DFT results

When Br/NiAl(110) with 1.1 Br atoms nm⁻² adsorbed on the originally clean surface (0.92 nm² slab cell) is calculated with r²SCAN+rVV10 (remark: this method missed its lab check on level shifts), the work function Φ is 4.75 eV and the modification-induced work function change, ΔΦ is -0.13 eV.
We ran ωB97M-V/SMD//B3LYP-D4 with 12 explicit outer waters on the deprotonation of [TiO(H$_3$PO$_4$)(H$_2$O)$_4$]²⁺ in water to give [TiO(H$_2$PO$_4$)(H$_2$O)$_4$]⁺ and H⁺ (ligand, in any protonation state: phosphate) (remark: this method missed its lab check; the method's mean absolute error on like measurements is 1.6 log units) and found that its dissociation constant (pKa, 25 °C) is -1.0 and its standard reaction Gibbs energy at 25 °C is -5.7 kJ/mol.